amorphous SiO2 surface with OH at an areal density of 4.1 nm⁻², C atom (in CH3O3S; bonded to 3 H and S) of the adsorbed product of the step OH* + MeSO3H → O3SMe* + H2O, coverage 0.69 per nm² / PBEsol ΔSCF on r²SCAN+rVV10 geometries (remark: not checked against measurements; one small patch, and a learned potential made the glass; the surface is metastable, as it has a lower form; the product may have lower forms) / C 1s CLS (ref.: C bonded to 3 H and S in MeSO3H gas) -0.10 eV
bare (111) face of rhodium, H2 adsorbed, 0.99 nm² cell, gas at 10 Pa / transition-state theory on optB88-vdW//r²SCAN+rVV10 (remark: not checked against measurements; its electronic state is in doubt; r2SCAN+rVV10's magnetism here may be an artefact; the adsorbed molecule has a nearly broken bond) / lg θeq for molecular adsorption at 250 °C, with no reactions considered -5.8
Si(100)-(2×1), with one H on each dimer atom, reaction Si-H* + Si2H6 → Si-SiH3* + SiH4, 1.18 nm² cell, gas at 10 Pa / transition-state theory on ωB97M-V//r²SCAN+rVV10 (remark: r2SCAN+rVV10 missed its lab check on sticking probabilities) / Arrhenius activation energy at 250 °C, relative to the adsorbed state 2.58 eV / log10 of the rate constant from the adsorbed state in s⁻¹ at 250 °C -12.4 / log10 of the backward rate constant (s⁻¹) at 250 °C -14.1 / log10 of the reaction probability at 250 °C -24.3
β-Si3N4(0001) with 6.0 NH2 and 6.0 NH per nm², band of the bend of CH bonded to two C and Hf (mixed with the C-C stretch of CH bonded to two C and Hf; the 3rd highest in wavenumber of 5 such; 2 modes per cell) at the reacting site after the step N-H* + HfCp(NMe2)3 → N-Hf(C5H5)(NMe2)2* + HNMe2, 1.5 nm² cell / PBEsol (remark: such values missed their lab check in r2SCAN+rVV10; the product may have lower forms) / ω_harm (intensity-weighted mean) 1001 cm⁻¹
excess K atom in non-crystalline La2Si2O7, charge +1, Fermi level at mid-gap, mean over cells' lowest sites / PBEsol on r²SCAN geometries (remark: not checked against measurements; a learned potential made the glass) / heat of solution relative to bulk K -1.59 eV / E_sol (ref. free K atom) -2.52 eV
m-HfO2, Hg_Hf, net spin 1 μB at charge +1 and 0 μB at charge 0 / r2SCAN (remark: such energies were too low in their lab check) / vertical transition energy for radiative electron capture, initial charge state +1 2.97 eV
4H-SiC, Cl_C–V_C complex, 4H polytype, charge +2, spin 1/2, on the quasi-cubic site of C and the quasi-cubic site of C, about C1 symmetry, nucleus: C with 4 Si at 1.87 to 1.89 Å, 1.87 Å from the atom with the most spin, mean of 2 alike / r²SCAN on HSE06 geometries (remark: in a test radical the isotropic part was over 25% off the all-electron value) / isotropic HFCC for ¹³C 31.1 MHz / anisotropic ¹³C HFC A_aniso (A∥ = A_iso + 2A_aniso) 5.37 MHz
glassy InGaZnO4, In atom (neighbours O at 2.05, 2.11, 2.22, 2.25, 2.27 and 2.61 Å; nearest metal Zn at 3.04 Å; 2.66 Å from the defect) at interstitial H (charge +1; as a hydroxyl; nearest metals Ga at 2.4 Å, In at 2.5 Å, In at 2.7 Å, In at 2.9 Å and In at 3.0 Å) / r2SCAN (remark: not checked against measurements; a learned potential made the glass; without the cell's charged background, about 0.2 eV higher per unit of positive charge; with the core hole its sign may differ) / initial-state chemical shift of the In 1s binding energy from its mean in the defect-free film 0.29 eV / initial-state contribution to the In 1s binding energy shift, referenced to the same atom with no defect present 0.38 eV
gas-phase reaction Li(OEt) → Li + OEt / ωB97M(2)//PBE0-D3(BJ) (remark: not checked against measurements) / bond dissociation enthalpy (BDE) at 298 K 370.0 kJ/mol
clean GaN(0001) with N adatoms, strained by +3.0% in its plane, reaction 2 N (adatoms) → N2(g) (desorption of a group V dimer) at two adatoms in neighbouring hollows (bare N and bare N), not counting the cost of moving one adatom there from the 2×2 pattern, 1.11 nm² cell / rev-vdW-DF2//r²SCAN+rVV10 (remark: not checked against measurements; a spin crossing wasn't calculated; the surface rearranged as it relaxed) / Ea 2.40 eV
aqueous reaction between NH3 and Si(OH)3-F that breaks the Si–F bond, 3 further explicit waters, etchant at 1 mol/L, associative path / ωB97M-V/C-PCM//B3LYP-D4 (remark: this method missed its lab check) / overall free-energy barrier ΔG‡ (25 °C, largest climb from the reactants or any earlier minimum) 74.6 kJ/mol / decadic logarithm of the Eyring–Polanyi rate per bond in s⁻¹ at 25 °C with etchant at 1 mol dm⁻³ -0.3
gas-phase dissociation TiCl3(OiPr)⁻ → TiCl3⁻ + OiPr / ωB97M-V//ωB97X-D3(BJ) (remark: not checked against measurements) / E_diss at 0 K 4.17 eV
gas-phase dissociation SnF4(CO)⁺ (in loosely held pieces) → SnF3(CO)⁺ + F / ωB97M-V//ωB97X-D3(BJ) (remark: not checked against measurements; DFT may falsely share the charge between the ion's pieces) / E_diss at 0 K 1.12 eV
N on O's site in amorphous In-Ga-Zn oxide (In:Ga:Zn = 1:4:1), at an O site originally bonded to Ga at 1.83 Å, Ga at 1.87 Å, In at 2.25 Å / HSE06 (remark: a learned potential made the glass; not checked against measurements, and a related check on crystals missed; one site in one model) / O-vacancy filling reaction energy vs. ½N2 (q_empty = 0, q_filled = -1, EF at CBM, favorable below zero) -0.26 eV / O-vacancy filling reaction energy vs. ½N2 (q_empty = +2, q_filled = -1, EF at CBM, favorable below zero) -1.11 eV
reaction RuCp2* + H* → Ru(Cp)* + CpH* on Ru(10-15) / harmonic transition-state theory on optB88-vdW//rev-vdW-DF2 (remark: the same calculation in rev-vdW-DF2 missed its lab check on barriers; only an estimate, as no saddle converged) / log10 k_fwd (s⁻¹ per site, unit coverages) at 200 °C -1.5 / log10 k_fwd (s⁻¹ per site, unit coverages) at 300 °C 1.2 / log10 k_fwd (s⁻¹ per site, unit coverages) at 400 °C 3.0 / log10 kb (s⁻¹ per site, unit coverages) at 300 °C -8.2
ZrO2 (polar orthorhombic, No. 29) doped with La on 6.25% of cation sites and F on 3.12% of anion sites, stress-free, one quasi-random Zr30La2O62F2 cell / r²SCAN+rVV10 / effective coordination number (ECN) of La 6.9 / average bond length of La 2.375 Å / effective coordination number (ECN) of Zr 6.7 / average bond length of Zr 2.147 Å / effective coordination number (ECN) of O 3.3 / average bond length of O 2.152 Å